First-principles data

wurtzite GaN (P63mc), interstitial Na by DD-RSH-CAM => distance from the Na atom to its nearest neighbour, N (charge +1) 2.12 Å
YAl₃N₄ (Cm), interstitial sodium atom, an ordered alloy by r2SCAN (remark: this charge state isn't settled) => distance from the Na atom to its nearest neighbour, N (charge 0) 2.33 Å
ordered Sc₀.₁₂₅Al₀.₈₇₅N (Cm), interstitial sodium atom, an ordered alloy by DD-RSH-CAM => distance from the Na atom to its nearest neighbour, N (charge +1) 2.12 Å, distance from the Na atom to its nearest neighbour, N (charge 0) 2.14 Å
Al₇BN₈ (Cm), interstitial sodium atom, an ordered alloy by HSE06 => distance from the Na atom to its nearest neighbour, N (charge +1) 2.01 Å, distance from the Na atom to its nearest neighbour, B (charge 0) 2.00 Å